{"formula": "BaMgZnAl", "sg": "F-43m", "case": "1.5 GPa", "xc": "r2SCAN", "lowest ω_opt(Γ) (< 0 if imaginary) [cm^-1]": 91.66}
{"formula": "TiS3", "sg": "Cmcm", "xc": "LDA", "lowest ω_opt(Γ) (< 0 if imaginary) [cm^-1]": 55.29}